{"compound": "orthorhombic W2Bi2O9", "space_group": "Pbcn, #60", "method": "DFT (r2SCAN)", "E_f [eV per atom]": -2.0}
{"compound": "orthorhombic IrSc3O", "space_group": "Cmcm, #63", "system": "(132) surface", "method": "DFT (r2SCAN)", "surface energy [J/m2]": 1.4}
{"compound": "monoclinic VK2SbS5", "space_group": "P21/m, #11", "method": "r2SCAN+rVV10", "ρ [g cm⁻³]": 2.75, "decomposition energy ΔE_d (compound minus competing phases) [meV/atom]": 12, "atomization energy per atom [eV per atom]": 3.80}
{"compound": "monoclinic PtNi2", "space_group": "C2/c, #15", "method": "DFT (r2SCAN)", "rigidity modulus [GPa]": 84, "Young's modulus [GPa]": 225}